According to r2SCAN, BiInCa$_3$Ba$_3$O$_2$ (space group P$\bar{4}$m2) has a formation energy of -1.58 eV per atom.
At the r2SCAN level, ZrGe$_2$SiO$_8$ (space group P3m1) (remark: doubtful: it includes the strain energy of another functional's geometry) shows a formation energy of -2.42 eV per atom.
At the LDA level, ZrMoPCl (space group Pmm2) (remark: doubtful: it includes the strain energy of another functional's geometry) shows a formation energy of -0.84 eV per atom.
At the MACE-MPA-0 (machine-learned potential) level, TlSe-type InKS$_2$ (space group I4/mcm) shows a formation energy of -0.92 eV per atom.